Calculated properties

With DFT-r2SCAN, we obtain for an O atom (bonded to 1 In and 3 Zn; 3.58 Å from the defect) at an O vacancy holding one H (charge +1; as H on metal; the missing O was bonded to 2 In and 1 Ga; nearest metals Ga at 1.8 Å, In at 2.1 Å, In at 2.2 Å, Ga at 3.1 Å and Ga at 3.2 Å) in a-In–Ga–Zn–O with cation ratio In:Ga:Zn = 1:3:2 (remark: not checked against measurements; a learned potential made the glass; without the cell's charged background, about 0.2 eV higher per unit of positive charge; with the core hole its sign may differ) an initial-state O 1s binding-energy shift (relative to its element's mean in the defect-free film) of -0.04 eV and an initial-state O 1s binding-energy shift (relative to the same atom without the defect) of 0.18 eV.
With r2SCAN+rVV10//rev-vdW-DF2, we obtain for Ru(Me-amd)2(CO)2 adsorbed on Ru(10-15) (Me-amd: N,N'-dimethylacetamidinate) (remark: the same calculation in rev-vdW-DF2 missed its lab check; some starts fell apart, so it may be short-lived) an adsorption energy (negative if bound) of -6.44 eV and a formation energy (against Ru(s), CH4(g), NH3(g), H2O(g) and H2(g)) of 8.48 eV.